Calculated properties

At the LDA (VWN) level, SrNiAuGa (space group R3m) shows a D(E) averaged from about 0.2 eV below to about 0.2 eV above E<sub>F</sub> of 0.528 states/eV per atom and a mean magnitude of the group velocity on the Fermi surface of 6.063 10⁵ m/s.
At the HSE06 hybrid DFT level, Ba2Ga3Al (space group Cm) shows a D(E) averaged from about 0.2 eV below to about 0.2 eV above E<sub>F</sub> of 0.389 states/eV per atom.